Mn₄Al₁₁(0 0 1) in No. 2; r2SCAN; E_vac − EF: 4.32 eV
FePd₄Pt₅(1 5 1) in No. 65; r2SCAN; E_vac − EF: 5.32 eV
SmRh2Ge2 in I4/mmm, (001) surface; r2SCAN; E_vac − EF: 2.49 eV
ZrSnTe₄(0 0 1) in No. 10; r2SCAN; E_vac − EF: 5.52 eV